Computed values

| formula | space group | theory | ρ [g/cc] | average nearest-neighbour interatomic distance [Å] | length of lattice vector a [Å] | cell length b [Å] | lattice parameter c [Å] | average nearest-neighbor distance around K (CN = 10) [Å] |
|---|---|---|---|---|---|---|---|---|
| Al2 K2 Po3 Te1 | Fmm2 | HSE | 5.303 | 2.912 | 7.101 | 12.45 | 12.56 | 3.710 |